- MgO (magnesia), F–Sc defect pair (FO–ScMg), in its lowest form at each charge: r2SCAN meta-GGA (remark: the supercell may bias an open shell's anisotropy; not checked against measurements) lowest of the three principal elastic dipole components, charge +1, Fermi level pinned to the VBM (positive = lattice dilation) 7.3 eV, elastic dipole tensor, middle principal component, q = +1, E$_{F}$ at VBM, positive if the defect expands the lattice 8.0 eV, highest principal component of the elastic dipole tensor, P$_{max}$ (charge state +1, Fermi level at the valence band maximum, positive for expansion of the host) 10.3 eV
- HfSiO$_{4}$ (hafnium orthosilicate) (I4$_{1}$/amd), B–F defect pair (BSi–FO), in its lowest form at each charge: HSEsol (remark: not checked against measurements) lowest principal elastic dipole moment at charge 0 (positive sign: defect expands the lattice) -11.4 eV, P$_{2}$ (q = 0), elastic dipole tensor eigenvalue with P$_{1}$ ≤ P$_{2}$ ≤ P$_{3}$ (positive for expansion) -8.3 eV, highest principal component of the elastic dipole tensor, P$_{max}$ (charge state 0, positive for expansion of the host) -0.3 eV
- HfZrO$_{4}$ (HZO) (Pc), Ta–Y defect pair (TaHf–YHf), an ordered alloy, in its lowest form at each charge: r2SCAN meta-GGA (remark: not checked against measurements) lowest principal elastic dipole moment at charge 0 (positive sign: defect expands the lattice) 2.5 eV, P$_{2}$ (q = 0), elastic dipole tensor eigenvalue with P$_{1}$ ≤ P$_{2}$ ≤ P$_{3}$ (positive for expansion) 5.2 eV, highest principal component of the elastic dipole tensor, P$_{max}$ (charge state 0, positive for expansion of the host) 7.3 eV
- GaP (gallium(III) phosphide), Sc–vacancy defect pair (ScGa–VGa), in the lowest form on its migration path: DFT (PBEsol) (remark: a rival form or path lies close; not checked against measurements) lowest of the three principal elastic dipole components, charge -3, Fermi level pinned to the VBM (positive = lattice dilation) -5.2 eV, elastic dipole tensor, middle principal component, q = -3, E$_{F}$ at VBM, positive if the defect expands the lattice -3.2 eV, highest principal component of the elastic dipole tensor, P$_{max}$ (charge state -3, Fermi level at the valence band maximum, positive for expansion of the host) -3.1 eV
- wurtzite beryllia (P6$_{3}$mc), interstitial Ar atom (Ar$_\text{i}$), in the lowest form on its migration path: HSE06 hybrid DFT (remark: a rival form or path lies close; not checked against measurements) lowest principal elastic dipole moment at charge 0 (positive sign: defect expands the lattice) 24.1 eV, P$_{2}$ (q = 0), elastic dipole tensor eigenvalue with P$_{1}$ ≤ P$_{2}$ ≤ P$_{3}$ (positive for expansion) 24.1 eV, highest principal component of the elastic dipole tensor, P$_{max}$ (charge state 0, positive for expansion of the host) 48.3 eV
- monoclinic zirconium dioxide (P2$_{1}$/c), Mg–Sc defect pair (MgZr–ScZr), in its lowest form at each charge: r2SCAN meta-GGA (remark: the pair may not be bound; not checked against measurements) lowest of the three principal elastic dipole components, charge -3, Fermi level pinned to the VBM (positive = lattice dilation) -3.7 eV, elastic dipole tensor, middle principal component, q = -3, E$_{F}$ at VBM, positive if the defect expands the lattice -1.2 eV, highest principal component of the elastic dipole tensor, P$_{max}$ (charge state -3, Fermi level at the valence band maximum, positive for expansion of the host) 10.7 eV
- diamond-cubic Ge (Fd-3m), S on Ge's site next to interstitial O, in its lowest form at each charge: HSE06 hybrid DFT lowest of the three principal elastic dipole components, charge +2, Fermi level pinned to the VBM (positive = lattice dilation) 3.0 eV, elastic dipole tensor, middle principal component, q = +2, E$_{F}$ at VBM, positive if the defect expands the lattice 4.5 eV, highest principal component of the elastic dipole tensor, P$_{max}$ (charge state +2, Fermi level at the valence band maximum, positive for expansion of the host) 14.4 eV
- cubic yttria (Ia$\bar{3}$), Ca–Si defect pair (CaY–SiY), in its lowest form at each charge: DD-r2SCAN (remark: not checked against measurements) lowest principal elastic dipole moment at charge 0 (positive sign: defect expands the lattice) -13.1 eV, P$_{2}$ (q = 0), elastic dipole tensor eigenvalue with P$_{1}$ ≤ P$_{2}$ ≤ P$_{3}$ (positive for expansion) -10.1 eV, highest principal component of the elastic dipole tensor, P$_{max}$ (charge state 0, positive for expansion of the host) -7.2 eV